DFT results

With ωB97X-D3(BJ), we obtain for gaseous TiH(vinyl)3⁻ (doublet, rearranged, anion of: hydridotrivinyltitanium) a Hirshfeld charge on Ti of 0.35 e and a Ti Hirshfeld spin population of 0.87.